We ran MACE-MPA-0 (machine-learned potential) on Hf3Co2Pt2Si5 [Pmm2] and found that its formation enthalpy is -0.72 eV per atom.

We ran r2SCAN on ordered Cd₀.₂Hg₀.₈Se₀.₃S₀.₁Te₀.₆ [Pm, #6] and found that its formation enthalpy is -0.26 eV per atom.

When Pb₃Si₄C₃ [R3m, #160] is calculated with r2SCAN, the formation enthalpy is 0.74 eV per atom.

When SrCaSnGeSe4 [P-1] is calculated with r2SCAN, the formation enthalpy is -1.24 eV per atom.